formula  system  method  remark  result
SiH₃N(CH₃)₂* → SiH₂N(CH₃)₂* + H* on the Si/Ti-terminated C54-TiSi₂(131) surface (lattice parameters a < b < c)  -  rev-vdW-DF2  not checked against measurements  ΔE of reaction with adsorbates at infinite separation -0.66 eV
W(110) with 0.9 F per nm² on its terrace  etch step *WF + *F → WF2(g) (the W is an adatom, and takes F from the terrace), 1.13 nm² cell  rev-vdW-DF2//r2SCAN+rVV10  not checked against measurements; its electronic state is in doubt  reaction energy with the separated products as the final state 5.97 eV; energy of the desorbed gaseous product relative to its adsorbed state 6.21 eV
H-covered Ge(001)-2×1, with one Sb atom as the first atom's partner in its dimer  reaction H* + H* → H2(g) (recombinative desorption) at neighbouring atoms of two dimers in one row (Ge-H and Ge-H), no H on Sb, 2.56 nm² surface cell  r2SCAN+rVV10  not checked against measurements  energy change of reaction, final state = separated products 1.59 eV; reaction energy to the adsorbed products, before desorption 1.52 eV; energy needed to release the adsorbed product into the gas phase 0.07 eV
decomposition of surface-bound SiCl₃CH₃ to surface-bound CH₃ and SiCl₃ on silicon-terminated CoSi₂(111)  -  optB88-vdW//rev-vdW-DF2  not checked against measurements  ΔE of reaction with adsorbates at infinite separation -0.47 eV
methyl-terminated amorphous SiO₂ with residual OH (2.8 Si-CH₃ and 1.4 OH per nm²), a model of SiOCH  reaction O-H* + SiH3(NiPr2) → O-SiH3* + HNiPr2 (SiH3(NiPr2) = (diisopropylamino)silane), 1.45 nm² supercell  ωB97M-V//r2SCAN+rVV10  not checked against measurements; one patch of a glass that a learned potential made; the slab may have a lower form  E(adsorbed products) − E(separated reactants) -1.31 eV; overall reaction energy, separated reactants to separated products -0.83 eV; energy cost of desorbing the volatile by-product 0.47 eV
Ni(CH₃CH(CH₃)NCHCHNC(CH₃)CH₃)* → Ni* + CH₃CH(CH₃)NCHCHNC(CH₃)CH₃* on NiAl(110) (mixed Al/Ni termination)  -  RPBE//rev-vdW-DF2  this method puts whole depositions too far uphill  ΔE of reaction with adsorbates at infinite separation 0.66 eV
reaction Ru(cymene)(chd)* → Ru(cymene)* + chd* on Ru(0001)  chd: 1,3-cyclohexadiene, cymene: p-cymene  r2SCAN+rVV10//rev-vdW-DF2  this method puts whole depositions too far uphill  ΔE of reaction with adsorbates at infinite separation -2.63 eV
the reaction Al(CH3)3Cl* + MoOCl2* → Al(CH3)2Cl* + MoO(CH3)Cl2* on Mo(110)  -  optB88-vdW//rev-vdW-DF2  this method puts whole depositions too far uphill; a pose with a barely broken bond is lower; a bond is so stretched that an adsorbate may be little more than its pieces  ΔE of reaction with adsorbates at infinite separation -0.73 eV
reaction BC* → B* + C* on Ni/Si-terminated NiSi(111)  -  optB88-vdW//rev-vdW-DF2  not checked against measurements; the surface itself rearranges  ΔE of reaction with adsorbates at infinite separation 0.19 eV
amorphous GeS2  reaction Ge-S + HF → Ge-F + H-S of one molecule with one Ge-S bond, mean over 3 typical bonds  rev-vdW-DF2 on r2SCAN+rVV10 geometries  the same calculation in r2SCAN+rVV10 missed its lab check on reaction energies; a learned potential made the glass  reaction energy ΔE referenced to the isolated molecule and the bare glass, negative if favorable 0.00 eV
reaction Co(CH3CH(CH2)CH3)(tmeda)Cl* + H* → Co(tmeda)Cl* + CH3CH(CH3)CH3* on Al/Co-terminated CoAl(110)  tmeda: tetramethylethylenediamine  RPBE//rev-vdW-DF2  this method puts whole depositions too far uphill; a bond is so stretched that an adsorbate may be little more than its pieces  ΔE of reaction with adsorbates at infinite separation -0.78 eV
reaction Ti(CH3CH(CH3)O)3(NH)* → Ti(CH3CH(CH3)OH)(CH3CH(CH3)O)2N* on N/Ti-terminated TiN(100)  -  rev-vdW-DF2  this method puts whole depositions too far uphill  ΔE of reaction with adsorbates at infinite separation 1.47 eV
AlBr₂I_ads → AlBrI_ads + Br_ads on aluminum-terminated Al₃Ta(110)  -  r2SCAN+rVV10//rev-vdW-DF2  this method puts whole depositions too far uphill  ΔE of reaction with adsorbates at infinite separation 0.39 eV
the reaction Co(CH2CCH2)* → Co* + CH2CCH2* on Co(0001)  -  r2SCAN+rVV10//rev-vdW-DF2  this method puts whole depositions too far uphill; the program warned about an electronic state  ΔE of reaction with adsorbates at infinite separation 0.58 eV
Ru(cyclo[CCHCHCHCH])* → Ru* + cyclo[CCHCHCHCH]* on Al-terminated RuAl(100)  -  r2SCAN+rVV10//rev-vdW-DF2  this method puts whole depositions too far uphill  ΔE of reaction with adsorbates at infinite separation 1.19 eV
breakdown of Ir(CH₂CHCH₂)₂ already adsorbed on iridium (211) into Ir(CH₂CHCH₂)* and CH₂CHCH₂*  -  optB88-vdW//rev-vdW-DF2  this method puts whole depositions too far uphill  ΔE of reaction with adsorbates at infinite separation -0.69 eV
amorphous InGaZnO₄ with 6.9×10¹⁴ OH/cm²  reaction MoO2Cl2 → MoO2Cl* + Cl* at a full inhibitor layer of aniline (bound by aniline + OH* → C6H6N* + H2O; 4.3 per nm²), 1.16 nm² supercell  r2SCAN+rVV10  not checked against measurements; one patch of a glass that a learned potential made; the slab has a lower form  E(adsorbed products) − E(separated reactants) -0.70 eV
SiCl₂OC(CH₃)(CHC(CH₃)(O))* → acac* + SiCl₂* on the Si-terminated NiSi₂(111) surface  acac: acetylacetonate  optB88-vdW//rev-vdW-DF2  not checked against measurements  ΔE of reaction with adsorbates at infinite separation 0.93 eV
Si(111) whose top-layer Si atoms each carry one F  etch step (*Si)SiF3 + F(g) → *Si• + SiF4(g) (F• breaking the last Si-Si back bond; once the site has reacted with 2 F2), 1.15 nm² surface cell  r2SCAN+rVV10  not checked against measurements; an adsorbed atom starts beneath the surface  overall reaction energy, separated reactants to separated products -4.75 eV
loss of Br from Al(N(CH₃)₂)2Br* to form Al(N(CH₃)₂)2* + Br* on the Al-terminated (110) facet of γ-phase TiAl  -  rev-vdW-DF2  this method puts whole depositions too far uphill  ΔE of reaction with adsorbates at infinite separation 0.24 eV
Langmuir–Hinshelwood step Si₃H₈* + Cl* → SiH₃SiH₂SiH₂* + HCl* on the Ni-terminated (100) face of δ-Ni₂Si (lattice parameters b < a < c)  -  optB88-vdW//rev-vdW-DF2  not checked against measurements; an adsorbate has partly split  ΔE of reaction with adsorbates at infinite separation 0.55 eV
a-Si₃N₄ with 4.3 NH₂/nm² and 4.3 NH/nm²  reaction NH2* + PhCOOH → C7H5O2* + NH3 (PhCOOH = benzoic acid), 1.16 nm² supercell  ωB97M-V//r2SCAN+rVV10  not checked against measurements; its edge-sharing tetrahedra may be unusually reactive; one patch of a glass that a learned potential made; the slab has a lower form  E(adsorbed products) − E(separated reactants) -1.04 eV; overall reaction energy, separated reactants to separated products -0.72 eV; energy cost of desorbing the volatile by-product 0.32 eV
amorphous MoO₃ with an OH density of 4.1 nm⁻², as a model of native Mo oxide  reaction [C6H6N]* + HfCl4 → Cl* + [C6H6N]HfCl3 at a full inhibitor layer of aniline (bound by aniline + OH* → C6H6N* + H2O; 2.7 per nm²), less one molecule per cell,, 1.46 nm² supercell  rev-vdW-DF2//r2SCAN+rVV10  not checked against measurements; a structure isn't fully relaxed; one patch of a glass that a learned potential made  overall reaction energy, separated reactants to separated products 0.97 eV
bond cleavage in SiH₃SiHSiH₃* yielding SiH₃SiH* and SiH₃* on a hexagonal MoSi₂(101̄1) surface terminated by Si atoms  -  optB88-vdW//rev-vdW-DF2  not checked against measurements; the surface itself rearranges  ΔE of reaction with adsorbates at infinite separation -0.62 eV